Simulation summary

K₂TaNbO₆ (Imm2) ((010) in-plane biaxial strain of +2%, no out-of-plane cell relaxation) was studied in HSE, where its calculated band gap equals 3.70 eV. Experiment gives unstrained KTa0.5Nb0.5O3 (alloy) a band gap of 3.6 eV.

Sc2ZnSi2 (P4/mbm) was studied in SG4, where its energy of formation equals -0.77 eV per atom.

HfPd₆Zn (P4/mmm) (under biaxial strain of -0.75% in the (001) plane) was studied in SevenNet-0 (machine-learned potential), where its energy relative to the unstrained cell equals 0.801 meV/atom and its mean in-plane stress, positive in tension equals -1.100 GPa.

Within r²SCAN, Ba₂BiNbO₆ (C2/m) is found to have a volume of 15.8 Å³ per atom.

Within r²SCAN, BaNiPF (P4/nmm) (under biaxial strain of -1.6% in the (001) plane) is found to have a volume of 18.4 Å³ per atom.

Within GGA-PBEsol, TiGeP₂O (Cc) (remark: doubtful: this method may have relaxed the cell to another structure than the given one) is found to have a volume of 19.0 Å³ per atom.

Nb₂Ru₂CN₂ (Imm2) was studied in r²SCAN, where its density equals 8.987 g/cm³, its mean distance to the nearest neighbour equals 2.100 Å, its lattice constant a equals 4.297 Å, its lattice constant b equals 4.364 Å, its lattice constant c equals 8.434 Å and its mean distance from the Ru site to its first shell of neighbours equals 2.157 Å.

Within r²SCAN+D3(BJ), Lu2HfZrN2O4 (C2) is found to have an energy of formation of -3.05 eV per atom.

Lu₂MnCo₂ (Immm) was studied in DFT-LDA (remark: doubtful: it includes the strain energy of another functional's geometry), where its energy of formation equals -0.20 eV per atom.

Ru₇Rh₂ (P3̄1m) was studied in HSE, where its elastic constant C33 equals 713.4 GPa, its elastic constant C44 equals 199.1 GPa, its Poisson's ratio (Hill average) equals 0.224, its longitudinal speed of sound in a polycrystal equals 7.154 km/s, its transverse speed of sound in a polycrystal equals 4.266 km/s and its elastic Debye temperature equals 593.4 K.

Ga₂AlTe₃ (C2/m) (ε_[010] = +2.4%, uniaxial) was studied in r²SCAN+D3(BJ) (remark: without LO-TO splitting), where its top optical phonon equals 374 cm⁻¹.

Within PBEsol+SOC, Ti₃ZrC₂As₂ (P3m1) (lattice fixed to that of Ti₃TaC₂As₂) is found to have a density of states within about 0.2 eV of the Fermi level of 0.640 states/eV per atom.